Computed values

When SrYO4 [Cm] is calculated with TM (remark: doubtful: it includes the strain energy of another functional's geometry), the formation energy is -2.4 eV/atom.
When Al4NPBi2 [Pm] is calculated with LDA (remark: doubtful: it includes the strain energy of another functional's geometry), the formation energy is -0.3 eV/atom.
We ran optB88-vdW on ZrHfS2Te2 [Cm, #8] (remark: doubtful: it includes the strain energy of another functional's geometry) and found that its formation energy is -1.3 eV/atom.
We ran r2SCAN+rVV10 on InAl4NAs4 [Imm2, #44] and found that its formation energy is -0.6 eV/atom.
When GeSn3O8 [Pmmm, #47] is calculated with r2SCAN+D3(BJ), the formation energy is -1.9 eV/atom.
When manganese gallium selenide [I-42m, #121] is calculated with GGA-PBEsol, the formation energy is -0.5 eV/atom.
When Cs4Sr4AsPBi2 [I4mm, #107] is calculated with GGA-PBEsol, the formation energy is -0.7 eV/atom.
We ran GGA-PBEsol on InPtTi6 [Pm-3, #200] and found that its formation energy is -0.4 eV/atom.
When ZnGaLa [C2/m, #12] is calculated with SG4, the formation energy is -0.6 eV/atom.
When HfTiZn [P4/nmm] is calculated with GGA-PBEsol, the formation energy is 0.0 eV/atom.
When LuBa2AsO6 [Fm-3m, #225] is calculated with GGA-PBEsol, the formation energy is -2.7 eV/atom.
When Pd2Zr [I4/mmm, #139] is calculated with RPA@r2SCAN, the formation energy is -0.8 eV/atom.
We ran HSE on W2CSi [Pmn2_1, #31] and found that its formation energy is 0.1 eV/atom.
When K2HSeI [P21/m] is calculated with r²SCAN, the formation energy is -1.2 eV/atom.
We ran vdW-DF-cx on NiTi2B2 [P4/mbm, #127] (remark: doubtful: it includes the strain energy of another functional's geometry) and found that its formation energy is -0.8 eV/atom.
When NbTaTi [P3m1, #156] is calculated with PBEsol+SOC (remark: doubtful: it includes the strain energy of another functional's geometry), the formation energy is 0.0 eV/atom.